Computed values

SrLiCuO2 in P-4m2, 2 + 2 superlattice; HSE; volume: 14.3 Å³/atom
PbAt2, two-dimensional (2D) nanosheet, two layers, turned 180°, At over At; GGA-PBEsol; electron affinity: 3.97 eV
Ti6GeSb in Amm2, 1 + 1 superlattice; LDA; density of states within about 0.4 eV of the Fermi level: 1.049 states/eV per atom
Mn2FeIr2CoGa2 in P-4m2; HSE; calculated band gap: 0.00 eV
rock-salt MgSe in Fm-3m; r²SCAN; volume: 20.5 Å³/atom
ScAuCd in P4/mmm; LAK (remark: doubtful: it includes the strain energy of another functional's geometry); formation energy: -0.43 eV/atom
IrCoSi in P4/nmm; GGA-PBEsol; formation energy: -0.46 eV/atom
Ti2GaZn3 in R-3m; HSE; net magnetic moment: 0.44 μB/atom
Ru3As2 in P-3m1; HSE; volume: 14.9 Å³/atom
CsAuSeS in Pmc21, 2 + 2 superlattice; r²SCAN; formation energy: -0.72 eV/atom
ordered KTa0.5Nb0.5O3 in R3m, 2 + 2 superlattice; EV93; calculated band gap: 2.54 eV; vs experimental value: KTa0.5Nb0.5O3 (alloy): band gap 3.6 eV
Ni6CuAu in P2/m, 1 + 1 superlattice; r²SCAN (remark: doubtful: it includes the strain energy of another functional's geometry); formation energy: 0.11 eV/atom
Co2AgAl in P4/mmm; MS0; net magnetic moment: 0.67 μB/atom
LaSc2Si in Cmcm; GGA-PBEsol; volume: 24.2 Å³/atom
ordered MnCoSi0.5Ge0.5 in P-3m1, 2 + 2 superlattice; LDA; magnetocrystalline anisotropy per volume (positive for an easy axis): -0.181 MJ/m³; orbital moment of the most magnetic element: 0.016 μB; Poisson's ratio (Hill average): 0.341; longitudinal speed of sound in a polycrystal: 6.388 km/s; transverse speed of sound in a polycrystal: 3.138 km/s; elastic Debye temperature: 473.1 K
Mn2Ga2Se5, two-dimensional (2D) nanosheet; r²SCAN (remark: not the ground state); net magnetic moment: 1.11 μB/atom
MnFeW2P4 in P-6m2, 2 + 2 superlattice; GGA-PBEsol; calculated band gap: 0.00 eV
CeSnO4 in P4/nmm, 2 + 2 superlattice; MS-PBEl; mean electron effective mass: 0.31 m_e
ordered BiSeI0.5Cl0.5 in P3m1, 2 + 2 superlattice; PET-OMat-S+D3(BJ) (machine-learned potential); formation energy: -0.68 eV/atom
SrCuAlN in P4/nmm; PBEsol+D3(BJ)-ATM; calculated band gap: 0.00 eV
YBiO3 in P-3m1, 2 + 2 superlattice; SevenNet-0 (machine-learned potential); shear modulus (Hill average): 32.03 GPa; Young's modulus (Hill average): 88.65 GPa; elastic constant C11: 199.5 GPa; elastic constant C12: 129.3 GPa; elastic constant C13: 93.21 GPa; elastic constant C33: 145.3 GPa
Ir2Co3Ni3 in Pmm2, 1 + 1 superlattice; r²SCAN; density of states within about 0.4 eV of the Fermi level: 0.877 states/eV per atom; spin polarisation near the Fermi level: -44.62 %; largest spin moment on one atom: 2.051 μB
MoAs in I41md; r²SCAN; density: 8.763 g/cm³; mean distance to the nearest neighbour: 2.549 Å; lattice constant a: 3.343 Å; lattice constant c: 11.59 Å; mean distance from Mo to its 6 nearest neighbours: 2.554 Å
AlGaS2Te in Imm2, 1 + 1 superlattice; GGA-PBEsol; bulk modulus: 28 GPa
Sc4AuAg2Cd in R-3m; AM05; density of states within about 0.4 eV of the Fermi level: 0.971 states/eV per atom
hexagonal close-packed Al; EAM (force field); bulk modulus: 81 GPa; vs experimental value: Al (Fm-3m): bulk modulus 75.2 GPa
ZnCdGa2O5 in R3m, 1 + 1 superlattice; MACE-MPA-0 (machine-learned potential); elastic constant C44: 28.95 GPa; highest zone-centre vibration of the computed cell: 576.9 cm⁻¹; Poisson's ratio (Hill average): 0.395; longitudinal speed of sound in a polycrystal: 5.495 km/s; transverse speed of sound in a polycrystal: 2.288 km/s; elastic Debye temperature: 334.5 K
LaZnSi in I41md; PET-MAD-S 1.6 (machine-learned potential); volume: 22.6 Å³/atom
Ca2Pd2In in Immm; PET-OMAD-S (machine-learned potential); volume: 22.3 Å³/atom
Sr2La2LiCuS2Te4 in Amm2, 1 + 1 superlattice; PET-OMat-S (machine-learned potential); formation energy: -1.51 eV/atom
ordered Cd0.5Hg0.5S in R3m; LDA (remark: doubtful: the gap is so narrow that the bands may be inverted); mean electron effective mass: 0.03 m_e
Mo2CoPt in I4/mmm; PET-OMat-S (machine-learned potential); volume: 14.2 Å³/atom